First-principles data

| formula | space group | theory | remark | density of states within about 0.4 eV of the Fermi energy [states/eV per atom] |
|---|---|---|---|---|
| monoclinic HfTi3Si2Ge2 | Pm, #6 | WC | doubtful: the average over energy may be far from the value at the Fermi level itself, and can even change the other way | 0.473 |